Computed values

CCSD(T)//ωB97X-D3(BJ) gives the gas-phase dissociative electron attachment e⁻ + Ga(SMe)3 → Ga(SMe)2⁻ + SMe (remark: not checked against measurements) a thermochemical threshold energy at 0 K of 1.13 eV.

r2SCAN+rVV10 gives wurtzite AlN alloyed with Dy at 25% of the cation sites (σ = 0, Al₃₆Dy₁₂N₄₈ SQS (one configuration), homogeneous P reversal, wurtzite → h-BN-like → inverted wurtzite) a mean travel of the anions relative to the cations of 1.139 Å and an effective charge of an anion over its travel of -2.99 e.

RPBE predicts that Si₂N₂O (Cmc2₁, orthorhombic) (sinoite structure (c < b < a), shear system (001)[110], all other stresses zero) (remark: the same calculation in r2SCAN missed its lab check) has an ideal shear strength (first peak of the true stress) of 17.9 GPa.

DD-PBE0 on HSE06 geometries predicts that Hg substituting for Hf (Hg_{Hf}) in baddeleyite-type HfO₂ (charge -3, spin 1/2, about C1 symmetry, nucleus: Hg with 6 O at 2.28 to 2.59 Å, part of the defect and with the most spin) (remark: this charge is never the stable one; the isotropic part lacks core polarization) has an isotropic ¹⁹⁹Hg hyperfine coupling a of 31513 MHz and an axial ¹⁹⁹Hg hyperfine coupling b (A∥ = a + 2b) of 13.1 MHz.

RPBE//rev-vdW-DF2 gives the reaction Mo(PhEt)2* → Mo(cyclo[C(CHCH3)CHCHCHCHCH])(PhEt)* + H* on Mo(321) precovered with 0.6 PhEt per nm² (1.67 nm² cell, PhEt: ethylbenzene) (remark: an adsorbate's ring lies on the surface, and has nearly left its metal) an activation barrier from the adsorbed reactant of 0.96 eV.

RPBE//rev-vdW-DF2 gives the AlH₂[CH3C(NCH3)2] adsorbate on the (0001) facet of Co (Me-amd: N,N'-dimethylacetamidinate) (remark: the same calculation in rev-vdW-DF2 missed its lab check) an adsorption energy (negative if bound) of -0.49 eV and a formation energy (against Al(s), CH4(g), NH3(g) and H2(g)) of 4.49 eV.

optB86b-vdW on r2SCAN geometries predicts that interstitial V in Mo2C (Pbcn) (remark: not checked against measurements) has a solution energy (against bulk V) of 3.84 eV.

DD-PBE0 on HSE06 geometries gives the Nb–Sc complex (Nb_{Zr}–Sc_{Zr}) in monoclinic ZrO₂ (charge -1, spin 1/2, about C1 symmetry, nucleus: Sc with 7 O at 2.07 to 2.32 Å, part of the defect, 3.87 Å from the atom with the most spin) (remark: not checked against measurements) a quadrupole coupling eQVzz/h of ⁴⁵Sc of -8.90 MHz.

r2SCAN+rVV10 predicts that one Re atom on free-standing monolayer 1H-WSe2 with O in place of one Se of the upper face (remark: this method missed its lab check) has an energy relative to the free atom (at the transition state for passing through) of -1.27 eV, an energy relative to bulk Re (at the transition state for passing through) of 6.69 eV and an energy relative to an adatom on the pristine sheet (at the transition state for passing through) of -0.45 eV.

r2SCAN ΔSCF on r2SCAN+rVV10 geometries predicts that a Si atom (in SiH3; bonded to 3 H, and to O of the surface) of the adsorbed product of the step O-H* + SiH3(NiPr2) → O-SiH3* + HNiPr2 on hydroxyl-terminated hexagonal La₂O₃(0001) with a surface OH density of 10.0 nm⁻² (areal coverage of 0.83 per square nanometer) (remark: not checked against measurements; one of several forms of this termination; the surface is metastable, as it has a lower form; the product may have lower forms; a little less sure, as it converged slowly) has a core-level Si 2p3/2 binding-energy shift (relative to Si bonded to 3 H and N in gaseous SiH3(NiPr2)) of -1.28 eV and a final-state (screening) part of the Si 2p3/2 shift (relative to Si bonded to 3 H and N in gaseous SiH3(NiPr2)) of -0.95 eV.

r2SCAN ΔSCF on r2SCAN+rVV10 geometries predicts that an N atom (in a molecule with no bond to the surface; bonded to 2 C and Hf; one of 3 alike) of intact adsorbed HfCp(NMe2)3 on clean MgO(100) (areal coverage of 0.71 per square nanometer) (remark: its lab check passed, but had no case like this) has a core-level N 1s binding energy (from the vacuum level of the adsorbate-free surface, calibrated to one measured line) of 402.97 eV.

LAK ΔSCF on r2SCAN geometries predicts that a Ga atom (neighbours O at 1.85, 1.94, 2.05 and 2.05 Å; H at 1.72 Å; nearest metal Ga at 2.96 Å; 1.72 Å from the defect) at an O vacancy holding one H (charge +1; as H on metal; the missing O was bonded to 1 In and 2 Ga; nearest metals Ga at 1.9 Å, In at 2.3 Å, Ga at 2.5 Å, Ga at 2.8 Å and Ga at 3.5 Å) in amorphous In-Ga mixed oxide with a molar In-to-Ga ratio of 1:2 (remark: not checked against measurements; a learned potential made the glass; without the cell's charged background, about 0.2 eV higher per unit of positive charge) has a core-level Ga 2p binding-energy shift (relative to its element's mean in the defect-free film) of 0.25 eV.

rev-vdW-DF2 gives Si₂H₆ adsorbed on Ir(111) precovered with 2.5 Me-amd per nm² (1.61 nm² cell, Me-amd: N,N'-dimethylacetamidinate) (remark: it may split as it lands) a longest Si-H bond length within the adsorbate of 1.50 Å and a Si-Si bond length within the adsorbate of 2.35 Å.

RPBE//rev-vdW-DF2 gives SiH3SiHSiH3 adsorbed on Si-terminated PtSi(011) (axes b < a < c) precovered with 3.8 CH3 per nm² (1.58 nm² cell) (remark: the same calculation in rev-vdW-DF2 missed its lab check on clean surfaces) a formation energy (against SiH4(g) and H2(g)) of -0.07 eV and a change in adsorption energy from the clean surface (positive if weaker) of 0.28 eV.

LDA gives a bilayer of SnSSe (Se-Sn-S from the bottom) on SnS2 midway between AbC AbC and AbC BcA stacking (sites lettered from the bottom, anions in capitals, strained to a common lattice) (remark: not checked against measurements) an energy relative to AbC AbC stacking of 31.68 meV per unit cell, an interlayer spacing between the facing atomic planes of 3.022 Å and an electrostatic potential step (vacuum above minus below) of -221.6 mV.

rev-vdW-DF2 predicts that SiH₃SiH₂SiH₂ adsorbate on Co/Si-terminated CoSi(100) with a preadsorbed iPr-amd density of 1.3 nm⁻² (1.56 nm² cell, iPr-amd: N,N'-diisopropylacetamidinate) has a net Bader charge on the adsorbate of -0.20 e, a work function change on adsorption of 0.21 eV and a highest harmonic wavenumber of the adsorbate of 2067 cm-1.